Within LDA, ordered Cd0.25Zn0.25Hg0.5S0.25Te0.75 (Amm2, orthorhombic) is found to have a mixing enthalpy with respect to Amm2 CdHg3STe3 and Amm2 CdZn3STe3 of 2.176 meV per atom.